Simulation summary

compound, symmetry, system, theory, remark, γ_surf [J/m2]
monoclinic Zn3TeSe2, Cc, (101) surface, r2SCAN meta-GGA, -, 0.4
CaAgTl, P-6m2, (10-12) surface, r2SCAN meta-GGA, -, 0.7
orthorhombic MnFeGa, Pnma, (001) surface, r2SCAN meta-GGA, -, 1.7
B2AsP, I-42d, (101) surface, r2SCAN+rVV10, may be polar, 2.2
quartz-type GaAsO4, -, (01-12) surface, r2SCAN meta-GGA, -, 0.8
BiCuOTe, P4/nmm, (102) surface, DFT (PBEsol), -, 0.4
monoclinic TiW4, C2/m, (010) surface, r2SCAN meta-GGA, -, 3.2
orthorhombic NaCdAlF6, Pnma, (001) surface, r2SCAN meta-GGA, -, 0.6
rhombohedral TiNb2C2, R-3m, (01-18) surface, r2SCAN meta-GGA, -, 2.5